Formula & Case & Functional & Remark & Result \\
\hline
a-Si₃N₄ with 4.3 NH₂/nm² and 4.3 NH/nm² & reaction FC6H4NH2 → C6H5FN* + H* (by N-H scission, opening one of the surface's Si-N bonds), at a gas pressure of 10 Pa, in a 1.16 nm² simulation cell & transition-state theory on optB88-vdW//r2SCAN+rVV10 & r2SCAN+rVV10 missed its lab check on sticking probabilities; a lower path may exist; its edge-sharing tetrahedra may be unusually reactive; one patch of a glass that a learned potential made; the slab has a lower form & decadic logarithm of the reverse reaction rate constant, k in s⁻¹, at 250 °C 0.1 \\
cerium-doped HfO₂ in the polar Pca2_1 phase, Ce on 6.25% of cation sites & (111) layer, -1% biaxial strain, one quasi-random Hf₃₀Ce₂O₆₄ structure, lowest polarization-inversion path found with no constraint on the path, 32 formula units & HSE06 on r2SCAN+rVV10 geometries & not checked against measurements & ferroelectric switching energy barrier 44.5 meV per formula unit \\
amorphous InGaZnO4 (cooled at 270 K/ps) & O atom (bonded to 1 In and 2 Ga; 3.19 Å from the defect) at an O vacancy (charge 0; the missing O was bonded to 1 In, 1 Ga and 2 Zn; nearest metals In at 1.6 Å, Zn at 1.8 Å, Ga at 2.3 Å, Zn at 2.8 Å and Ga at 3.4 Å) & DFT (r2SCAN) & not checked against measurements; a learned potential made the glass; with the core hole its sign may differ & initial-state O 1s core-level binding energy shift relative to the O average in the defect-free film -0.12 eV; initial-state contribution to the O 1s binding energy shift, referenced to the same atom with no defect present -0.13 eV \\
β-Ga₂O₃ & Mgᵢ diffusion, path: the lowest for long-range travel along one line, charge +2 & DFT (r2SCAN) & not checked against measurements & migration barrier Em 0.59 eV \\